Calculated properties

NbRh (P4/mmm), applied [100]–[001] shear of +2.4% by CHGNet 0.3.0 (machine-learned potential) -> lowest optical phonon at the zone centre (negative if imaginary) 73.49 cm⁻¹
RbCa2Cl5 (Immm) by SCAN+rVV10 -> energy of formation -2.67 eV/atom
ordered InP0.4As0.6 (Cm), 1.5 GPa by DFT-HSE06 (remark: without LO-TO splitting) -> top optical phonon 333 cm-1
Rb2PdOSe (Imm2), applied [010]–[001] shear of +1.8% by DFT-HSE06 -> calculated band gap 2.23 eV